Calculated properties

Task: estimate the r2SCAN with semicore states result for an In atom (bonded to 5 O at 2.10 to 2.17 Å) in amorphous InGaZnO4 (defect-free, quenched sample 6) (remark: such values missed their lab check, which had only other elements; a learned potential made the glass; the sign means little, as η is near 1).
Answer: quadrupole coupling constant C_Q of ¹¹⁵In 130 MHz